Calculated properties

- the gas-phase dissociative electron attachment e⁻ + Rh(allyl) → Rh⁻ + allyl: PBE0-D3(BJ)//ωB97X-D3(BJ) (remark: not checked against measurements; an atom's spin-orbit lowering may be too small) minimum energy thermochemically required for the reaction at 0 K 1.97 eV
- gas-phase dissociative electron attachment e⁻ + Et2O → CH3CH2OCH2⁻ + CH3, parent molecule: diethyl ether: B2GP-PLYP-D3(BJ)//ωB97X-D3(BJ) (remark: not checked against measurements) minimum energy thermochemically required for the reaction at 0 K 3.77 eV